r2SCAN+rVV10 run on ordered HgSe₀.₇₅S₀.₂₅ (No. 31), (110) facet finished: ionization energy = 5.5 eV
Boltzmann equation in r2SCAN, with Ge's mass set to 28.1 run on chalcopyrite ZnGeP2 (I-42d), temperature: 300, mass of: Ge, mass: 28.1 finished: r2SCAN Boltzmann-transport lattice thermal conductivity κ_lat at room temperature, averaged over x, y and z, with the mass of one element artificially changed = 28.82 W/m-K, largest principal value of the r2SCAN BTE lattice thermal conductivity tensor at room temperature with the mass of one element artificially altered = 29.73 W/m-K, minimum over directions of the lattice thermal conductivity κl at room temperature from r2SCAN Boltzmann transport with mass substitution on one element = 28.36 W/m-K, κL,max/κL,min at room temperature (r²SCAN, BTE, mass of one element modified) = 1.05, mean phonon thermal conductivity of the isotopically pure crystal at room temperature from the Boltzmann transport equation in r2SCAN, with the mass of one element altered = 29.74 W/m-K, average phonon linewidth-to-frequency ratio at room temperature from the r2SCAN Boltzmann transport equation with the mass of one element modified = 0.74 %